Compound & Symmetry & Method & Result \\
\hline
CCl$_6$Sc$_4$ & Pbam & DFT (r2SCAN) & imaginary part of the interband dielectric function at 0.5 eV 3.9; imaginary part of the interband dielectric function at 0.75 eV 1.7; imaginary part of the interband dielectric function at 1 eV 0.94; imaginary part of the interband dielectric function at 1.25 eV 0.44; imaginary part of the interband dielectric function at 1.5 eV 0.42; imaginary part of the interband dielectric function at 2 eV 5.8 \\
SrAu5In & I-4m2 & DFT (r2SCAN) & imaginary part of the interband dielectric function at 3 eV 7.1; imaginary part of the interband dielectric function at 5 eV 4.5 \\
NbNi$_6$Sb (niobium nickel antimonide) & Pmm2 & DFT (r2SCAN) & imaginary part of the interband dielectric function at 3 eV 18; imaginary part of the interband dielectric function at 5 eV 9.1 \\
Sc3Ir7Si4 & C2/m & DFT (r2SCAN) & imaginary part of the interband dielectric function at 0.5 eV 60; imaginary part of the interband dielectric function at 0.75 eV 41; imaginary part of the interband dielectric function at 1 eV 36; imaginary part of the interband dielectric function at 1.25 eV 30; imaginary part of the interband dielectric function at 1.5 eV 26; imaginary part of the interband dielectric function at 2 eV 20 \\
WMo3Cr4 & Pmmm & DFT (r2SCAN) & imaginary part of the interband dielectric function at 3 eV 29; imaginary part of the interband dielectric function at 5 eV 17 \\
Ba2RhO4 & I4/mmm & DFT (r2SCAN) & imaginary part of the interband dielectric function at 3 eV 1.8; imaginary part of the interband dielectric function at 5 eV 5.2 \\
Pd-Au-Bi compound Pd$_9$AuBi$_2$ & P4/mmm & DFT (r2SCAN) & imaginary part of the interband dielectric function at 3 eV 12; imaginary part of the interband dielectric function at 5 eV 5.9 \\
Mg4PdPt15 & P4/mmm & DFT (r2SCAN) & imaginary part of the interband dielectric function at 3 eV 12; imaginary part of the interband dielectric function at 5 eV 4.7 \\
Ta-Nb-Au compound TaNb$_2$Au & P4mm & DFT (r2SCAN) & imaginary part of the interband dielectric function at 0.5 eV 91; imaginary part of the interband dielectric function at 0.75 eV 52; imaginary part of the interband dielectric function at 1 eV 39; imaginary part of the interband dielectric function at 1.25 eV 42; imaginary part of the interband dielectric function at 1.5 eV 32; imaginary part of the interband dielectric function at 2 eV 21 \\
ErSi2 & Cmcm & DFT (r2SCAN) & imaginary part of the interband dielectric function at 0.5 eV 51; imaginary part of the interband dielectric function at 0.75 eV 25; imaginary part of the interband dielectric function at 1 eV 16; imaginary part of the interband dielectric function at 1.25 eV 14; imaginary part of the interband dielectric function at 1.5 eV 17; imaginary part of the interband dielectric function at 2 eV 14 \\
Sr2MgAu4Si3 & P-4m2 & DFT (r2SCAN) & imaginary part of the interband dielectric function at 3 eV 11; imaginary part of the interband dielectric function at 5 eV 5.8 \\
Sc-Mg-Ni compound Sc$_3$Mg$_2$Ni$_3$ & P6$_3$/mcm & DFT (r2SCAN) & imaginary part of the interband dielectric function at 3 eV 12; imaginary part of the interband dielectric function at 5 eV 4.9 \\
V$_5$S$_4$ (vanadium sulfide) & I4/m & DFT (r2SCAN) & imaginary part of the interband dielectric function at 3 eV 14; imaginary part of the interband dielectric function at 5 eV 5.6 \\
Y$_3$GaS$_2$ (yttrium gallium sulfide) & Immm & DFT (r2SCAN) & imaginary part of the interband dielectric function at 3 eV 7.6; imaginary part of the interband dielectric function at 5 eV 6.0 \\
Pd-Zn-Bi compound Pd$_2$ZnBi & P4/mmm & DFT (r2SCAN) & imaginary part of the interband dielectric function at 3 eV 10; imaginary part of the interband dielectric function at 5 eV 7.2 \\
Sr-Pd-Sn compound SrPd$_2$Sn$_2$ & I4/mmm & DFT (r2SCAN) & imaginary part of the interband dielectric function at 3 eV 8.4; imaginary part of the interband dielectric function at 5 eV 6.2 \\
SrScPt2Al & I-4m2 & DFT (r2SCAN) & imaginary part of the interband dielectric function at 3 eV 9.0; imaginary part of the interband dielectric function at 5 eV 5.4 \\
La-Ir-Zn compound La$_2$IrZn$_7$ & P$\bar{4}$m2 & DFT (r2SCAN) & imaginary part of the interband dielectric function at 3 eV 8.8; imaginary part of the interband dielectric function at 5 eV 7.1 \\
Ca$_2$PdP (calcium palladium phosphide) & P2$_1$/m & DFT (r2SCAN) & imaginary part of the interband dielectric function at 0.5 eV 12; imaginary part of the interband dielectric function at 0.75 eV 3.1; imaginary part of the interband dielectric function at 1 eV 4.1; imaginary part of the interband dielectric function at 1.25 eV 8.9; imaginary part of the interband dielectric function at 1.5 eV 10; imaginary part of the interband dielectric function at 2 eV 12 \\
Zn-Ga-Sn compound Zn$_3$Ga$_2$Sn & C2/m & DFT (r2SCAN) & imaginary part of the interband dielectric function at 3 eV 12; imaginary part of the interband dielectric function at 5 eV 2.3 \\
SrAuZnGa2 & I-4m2 & DFT (r2SCAN) & imaginary part of the interband dielectric function at 3 eV 9.0; imaginary part of the interband dielectric function at 5 eV 5.7 \\
Sr-Au-Al compound SrAu$_2$Al$_5$ & Immm & DFT (r2SCAN) & imaginary part of the interband dielectric function at 3 eV 19; imaginary part of the interband dielectric function at 5 eV 4.0 \\
Li$_2$Ca$_3$N$_6$ (lithium calcium nitride) & Pmma & DFT (r2SCAN) & imaginary part of the interband dielectric function at 3 eV 0.53; imaginary part of the interband dielectric function at 5 eV 0.93 \\
Na$_2$MgPdH$_6$ (sodium magnesium palladium hydride) & P4/mmm & DFT (r2SCAN) & imaginary part of the interband dielectric function at 3 eV 1.2; imaginary part of the interband dielectric function at 5 eV 2.8 \\